Computed values

Within r2SCAN+U, Li2CrVO4 (P2/m) (remark: the magnetic order is undecided) is found to have a largest atomic moment of 2.41 μB, a magnetisation of 0.16 T and a lead of parallel spins over the best other order of -53 meV per magnetic atom.